First-principles data

Q: What does ωB97X-D3(BJ) give for the transition state of the gas-phase abstraction CuCl + SiH3 → Cu + SiH3Cl (via the spin-doublet route)?
A: The imag. freq. (abs. value) is 266 cm-1, the r(Cu–Si) for the extra bond linking the two reactants is 2.42 angstrom, the Cu-Si Mayer bond order (extra bond between the reactants) is 0.61, the total Hirshfeld charge of the reactant 1 fragment is 0.03 e and the net spin population (α − β) on the first reactant moiety is 0.73.

Q: What does ωB97X-D3(BJ) give for the transition state of the gas-phase reaction Hf(N(CH3)2)3Cp + cyclo[CH2SiH2CH2SiH2] → Hf(CH2SiH2CH2SiH2N(CH3)2)(N(CH3)2)2Cp (singlet path; second reactant: a molecular model of a carbosilane ring of two Si; surface modeled: a low-k organosilicate) (remark: another of the model's groups binds in the highest saddle, which may lie too low)?
A: The imag. freq. (abs. value) is 166 cm-1, the r(Hf–Si) for the extra bond linking the two reactants is 2.87 angstrom, the Hf-Si Mayer bond order (extra bond between the reactants) is 0.25, the r(Hf–H) for the extra bond linking the two reactants is 2.33 angstrom, the Hf-H Mayer bond order (extra bond between the reactants) is 0.21 and the total Hirshfeld charge of the reactant 1 fragment is 0.11 e.

Task: estimate the ωB97X-D3(BJ) result for the transition state for the protolysis reaction TiBr4 + CH3CH(CH3)OH → Ti(CH3CH(CH3)O)Br3 + HBr in the gas phase (on the S = 0 spin surface).
Answer: imag. freq. (abs. value) 840 cm-1 and total Hirshfeld charge of the reactant 1 fragment -0.12 e

Task: estimate the ωB97X-D3(BJ) result for the transition state of the gas-phase insertion SiCl4 + SiCl2 → Si2Cl6 (singlet path).
Answer: imag. freq. (abs. value) 173 cm-1 and total Hirshfeld charge of the reactant 1 fragment -0.04 e